Calculated properties

We ran r2SCAN+rVV10 on layered hexagonal (held flat) ZnO with Y on 4.17% of the cation sites and compensating vacancies on 2.08% of the cation sites (stress-free, one quasi-random Zn45Y2O48 cell) (remark: not checked against measurements) and found that its lattice constant a is 3.432 Å and its lattice constant c is 4.423 Å.
When the aqueous equilibrium [Ag(S2O3)(H2O)]⁻ + S2O3²⁻ ⇌ [Ag(S2O3)2]³⁻ + H2O (ligand, in any protonation state: thiosulfate) is calculated with ωB97M-V/SMD//B3LYP-D4 with 12 explicit outer waters (remark: this method missed its lab check; the method's mean absolute error on like measurements is 2.5 log units), the log10 of the binding constant at 25 °C is 9.7 and the standard Gibbs energy of reaction at 25 °C is -55.6 kJ/mol.
We ran r2SCAN+rVV10 on zinc blende Al0.67Sc0.33N with Mg on 4.17% of the cation sites and Hf on 4.17% of the cation sites (stress-free, one quasi-random Al28Sc16Hf2Mg2N48 cell) (remark: not checked against measurements) and found that its lattice constant a is 4.568 Å.
We ran PBEsol on migration of the Mn interstitial in rhombohedral perovskite AlLaO3 (path: the lowest for long-range travel, charge +2) (remark: rough, as the host's stress is far from linear; a rival form or path lies close; the supercell may bias an open shell's anisotropy; not checked against measurements) and found that its slope of the migration barrier with tensile biaxial strain in the (001) plane is -157 meV/%, its slope of the migration barrier with tensile strain under uniaxial stress along [100] (minimum over orientations) is -234 meV/% and its slope of the migration barrier with tensile strain under uniaxial stress along [100] (maximum over orientations) is 159 meV/%.
We ran r2SCAN-D4/SMD//B3LYP-D4 on the oxidative attack of aqueous ClO⁻ on the Si–Ge bond of the SiH(GeH3)2–GeH3 cluster model of SiGe (extra explicit H2O: 3, etchant: 1 mol/L, reaction type: multistep oxidation) (remark: this method missed its lab check) and found that its Gibbs energy of the reactant complex relative to the separated reactants (25 °C) is 28.1 kJ/mol, its Gibbs energy of the first transition state relative to the separated reactants (Si-O forms, 25 °C) is 45.5 kJ/mol, its Gibbs energy of the intermediate relative to the separated reactants (adduct, 25 °C) is 38.7 kJ/mol, its Gibbs energy of the second transition state relative to the separated reactants (Ge-O forms, Si-Ge breaks and O-Cl breaks, 25 °C) is 34.0 kJ/mol and its Gibbs energy of the product complex relative to the separated reactants (25 °C) is -354.4 kJ/mol.
We ran HSE06 + one-dimensional multiphonon theory on the Pt(i) defect in GaAs (net spin moment: 1 μB for charge +1, 0 μB for charge 0) (remark: from an extrapolated curve; near or past the s-wave limit, so it only shows fast capture; such values missed their lab check badly, and real capture can be far faster) and found that its direct multiphonon capture cross-section at 300 K (hole capture at charge 0) is 1.8e-13 cm², its direct multiphonon capture cross-section at 150 K (hole capture at charge 0) is 2.9e-13 cm², its direct multiphonon capture cross-section at 450 K (hole capture at charge 0) is 1.2e-13 cm², its direct multiphonon capture coefficient at 300 K (hole capture at charge 0) is 2.7e-06 cm³/s and its activation energy of the capture cross-section near 300 K (hole capture at charge 0) is -0.02 eV.
We ran r2SCAN+rVV10 on CF4 adsorbed on bare wurtzite ZnO(10-10) (coverage 0.75 per nm², intact) and found that its shortest nonbonded distance from adsorbate F to surface Zn is 2.52 Å and its largest change in C-F bond length on adsorption is 0.021 Å.
We ran r2SCAN on the B–vacancy complex in Hf (P63/mmc, hexagonal) (B coordinated by 6 Hf, vacancy formation energy included, relative to α-rhombohedral boron) (remark: not checked against measurements; a site further from the vacancy may bind it more) and found that its solution energy (without zero-point energy) is 1.93 eV.
When the gas-phase protolysis MnCp2 + CH3OH → Mn(CH3O)Cp + CpH is calculated with PBE0-D3(BJ)//ωB97X-D3(BJ) (remark: the same calculation in ωB97M-V missed its lab check on activation energies; the saddle lies below the separated products; a ground state's spin is unsure), the activation enthalpy at 298 K (from separated reactants, sextet path) is 16.9 kJ/mol.
We ran harmonic transition-state theory on optB88-vdW//rev-vdW-DF2 on chd* → cyclo[CH2CHCHCHCHCH]* + H* over ruthenium (0001) precovered with 2.0 CH2CHCHCH2 adsorbates per nm² (1.02 nm² cell, chd: 1,3-cyclohexadiene) (remark: the same calculation in rev-vdW-DF2 missed its lab check on clean surfaces' barriers; the barrier may be too high, as the path starts above the reactants' lowest state; any barrier to entering the layer is left out; may be too fast, as any rise to the separated fragments isn't counted) and found that its log10 of the reaction probability per collision from the gas (300 °C, if the layer doesn't block it) is 0.0.
When Si3H8* → SiH3SiH2* + SiH3* on Cl-precovered, Si-terminated NbSi2(10-12) (9.1 Cl/nm²) (surface cell area 1.53 nm²) is calculated with harmonic transition-state theory on optB88-vdW//rev-vdW-DF2 (remark: the same calculation in rev-vdW-DF2 missed its lab check on clean surfaces' barriers; the surface itself rearranges; an adsorbed state may be short-lived; it may split as it lands; the layer has a lower arrangement that the search missed; the layer rearranges into a higher form than its reference, and a lower one may exist; the search may have missed a lower arrangement of the layer; may include a further rebuilding of the surface; getting through the layer probably has a higher barrier; only an estimate, as no saddle converged), the log10 of the forward rate constant in s⁻¹ (200 °C) is -10.0, the log10 of the forward rate constant in s⁻¹ (300 °C) is -6.6 and the log10 of the forward rate constant in s⁻¹ (400 °C) is -4.2.
We ran HSE06 ΔSCF on r2SCAN+rVV10 geometries on an F atom (in C5HF6O2; bonded to C; one of 6 alike) of reacted hexafluoroacetylacetone (enol) (split into C5HF6O2 (on Hf) and H (on O)) on hydroxylated monoclinic (-111) HfO2 with surface densities of 2.3 × 10¹⁴ cm⁻² terminal OH, 2.3 × 10¹⁴ cm⁻² bridging OH and 2.3 × 10¹⁴ cm⁻² H2O (adsorbed at an areal density of 0.76/nm²) (remark: its lab check passed, but had no case like this; other products may be lower) and found that its core-level F 1s binding energy (from the vacuum level of the adsorbate-free surface, calibrated to one measured line) is 693.41 eV.
When I adsorbed on clean Au(100), coverage 8.9 nm⁻² (1.34 nm² surface cell) is calculated with r2SCAN+rVV10 (remark: a rebuilt layer, which a real surface needn't reach), the mean Bader charge before the modification (lifted surface Au bonded to 3 I of the added atoms) is -0.04 e and the mean Bader charge after the modification (lifted surface Au bonded to 3 I of the added atoms) is 0.01 e.
We ran PBEsol on Hf randomly substituted for Rh in Rh (Fm-3m, cubic) (concentration of 2.9 per 100 host sites) and found that its typical distance from Hf to the nearest Hf is 4.18 Å, its typical distance from Hf to the nearest Rh is 2.67 Å and its typical distance from Rh to the nearest Rh is 2.65 Å.
We ran HSE06 on r2SCAN geometries on an O atom (bonded to 2 In and 1 Zn; 3.59 Å from the defect) at an O vacancy (charge 0; the missing O was bonded to 1 In and 2 Zn; nearest metals Zn at 1.7 Å, In at 1.8 Å, Zn at 2.3 Å, Zn at 3.4 Å and Zn at 3.5 Å) in a-InZnO (In:Zn = 1:1) (remark: such values missed their lab check; a learned potential made the glass; the structure isn't a minimum in HSE06) and found that its quadrupole coupling C_Q of ¹⁷O is 4.01 MHz.
When the Ti(i) defect in WC (P-6m2, hexagonal) is calculated with optB86b-vdW on r2SCAN geometries (remark: not checked against measurements), the solution energy (against bulk Ti) is 9.21 eV.